{"formula": "Cu", "sg": "Fm-3m", "case": "solute Mo on the (100) surface, unreconstructed, with the step along [011], on the vicinal (9 -1 1) surface with terraces 11.4 Å wide, one Mo per 7.6 Å of step, with Mo in place of a top-layer Cu atom in the terrace's middle", "xc": "PBEsol", "remark": "converged only to about 0.04 eV", "work function change relative to the clean surface [eV]": 0.06}
{"formula": "Ru", "sg": "P63/mmc", "case": "O adatom on the (0001) surface, unreconstructed, with the A step (close-packed, with a square microfacet), on the vicinal (01-19) surface with terraces 10.5 Å wide on average, between A and B steps in turn, one O per 8.1 Å of step, with O at the step, in an hcp hollow, bonded to 2 Ru of the step's edge and 1 Ru of the terrace", "xc": "PBEsol", "remark": "converged only to about 0.04 eV", "work function change relative to the clean surface [eV]": 0.06}